Compound & Symmetry & Functional & Result & measured \\
\hline
palladium thiophosphate & P-3m1 & BEEF-vdW & heat of formation -0.32 eV atom⁻¹ & - \\
rock-salt EuTe & Fm-3m & HSEsol & ion-clamped dielectric constant 6.74 & electronic permittivity 5.75 \\